Simulation summary

Crystal & Symmetry & System & Method & Paramagnet's gap by DMFT [eV] & Paramagnet's largest lasting local moment along one axis by DMFT [μB] & Largest instantaneous local moment along one axis by DMFT [μB] \\
\hline
ScMnAs & P-62m & double counting: fixed, kelvin: 600 & PBEsol+DMFT at 600 K with a fixed double counting, paramagnetic & 0.0 & 2.8 & 3.14 \\